First-principles data

AM05 run on ordered Hf0.5Zr0.5O2(100) surface (Cmmm, No. 65), 13.7 Å thick finished: IP = 7.18 eV
PBE run on ordered Mg0.5Zn0.5O(11-20) surface (P3m1, No. 156), 4.9 Å thick finished: IP = 5.69 eV
HSE06@PBE run on alpha-GeTe (R3m), (11-20) surface, 10.4 Å film finished: IP = 5.00 eV
PBE0@PBE run on ordered SnS1.5Se0.5 (Cm, No. 8), freestanding sheet, 1-layer slab (remark: doubtful) finished: IP = 7.12 eV
HSE06 run on Ba5P4 (Pnma), (100) surface, 8.3 Å film finished: IP = 2.36 eV
rVV10 run on PbO (P4/nmm), sheet, 4 layers finished: IP = 4.36 eV
vdW-DF2 run on SrSO3(010) surface (P2_1/m, No. 11), 15.7 Å thick finished: IP = 6.30 eV
PBEsol run on Nb2O5(010) surface (Pmmn, No. 59), 12.8 Å thick finished: IP = 5.74 eV [experimental value: Nb2O5 (phase not stated): ionisation energy = 7.79 eV]
PBE run on AlIn2As3(100) surface (I-4m2, No. 119), 4.2 Å thick finished: IP = 5.16 eV
PBEsol run on MgGeN2(11-20) surface (R3m, No. 160), 8.0 Å thick finished: IP = 4.98 eV
HSEsol run on cubic BaCl2(110) surface, 15.5 Å thick finished: IP = 7.16 eV
optB88-vdW run on WSSe (P-3m1, No. 164), freestanding sheet, 3L (remark: doubtful) finished: IP = 5.24 eV
HSE06 run on GaInPAs(11-20) surface (R3m, No. 160), 6.1 Å thick finished: IP = 5.47 eV
PBE run on In2GaPAs2(100) surface (I-4m2, No. 119), 6.3 Å thick finished: IP = 4.95 eV
HSE06@PBE run on HfO2 (Pbca), (001) surface, 10.1 Å film finished: IP = 8.36 eV
PBEsol run on HfSi4C5 (I-4), (100) surface, 10.6 Å film finished: IP = 5.09 eV